NaNpS2 (I41/amd)
functional: r²SCAN
conduction-band effective mass: 0.35 m0